Computed values

r2SCAN on PBEsol geometries predicts that randomly placed Cl atoms on Al sites in Ru2Al3 (I4/mmm) (6.0 per 100 lattice sites, or 10% of the Al sites) has an approximate Al share of the projected DOS at the Fermi level of 8 %, an approximate Ru share of the projected DOS at the Fermi level of 87 % and an approximate Cl share of the projected DOS at the Fermi level of 5 %.